First-principles data

* A15 Cr3Ir, Al-on-Ir substitution, on 1 of 8 sublattice sites: PBEsol density of states within about 0.4 eV of the Fermi energy 1.238 states/eV per atom
* Ta7V6 (R-3m), (10-11) surface plane, film 4.3 angstroms in thickness: r2SCAN+rVV10 γ_surf 3.20 J/m^2
* BaCaGa2Si2 (P6_3/mmc), neutral Ga on the Si site, supercell of 36 atoms: PBEsol density of states within about 0.4 eV of the Fermi energy 0.371 states/eV per atom
* Mo5B2As (I4/mcm): WC density of states within about 0.4 eV of the Fermi energy 0.696 states/eV per atom
* MoGeO2 (R-3m), (11-20) surface plane, film 8.4 angstroms in thickness: r2SCAN+rVV10 calculated bandgap 0.00 eV
* Ca2Ir3Rh (R-3m): PBEsol volume 17.4 A^3/atom
* VSn3S4Se4 (P2/m), Te-on-S substitution (next to 3 Sn), on 1 of 8 sublattice sites: HSE06+D3(BJ) net magnetic moment of the simulation cell (spin only) 2.017 μ_B, largest on-site spin moment 1.541 μ_B
* Cu2Sn3, (0001) film, about 13 Å thick, with antimony in place of the outermost tin: MVS density of states within about 0.2 eV of the Fermi energy 0.347 states/eV per atom
* CoNi3Al2 (P4mm), neutral missing Ni atom (site 2 of 3), supercell size: 24 atoms, reference: pure elements: MACE-MPA-0 (machine-learned potential) formation energy E_f 1.21 eV
* Y2InAlN4 (Pm), neutral N vacancy (site 4 of 4), 32-atom cell: PBEsol average nearest-neighbor outward relaxation at the defect site -0.076 Å, maximum atomic displacement in the host lattice 0.170 Å
* Cr2B (I4/mcm): BEEF-vdW density of states within about 0.4 eV of the Fermi energy 0.838 states/eV per atom
* Pt8Ge (I4/mmm), (100) surface plane, film 4.1 angstroms in thickness: HSE06 calculated bandgap 0.00 eV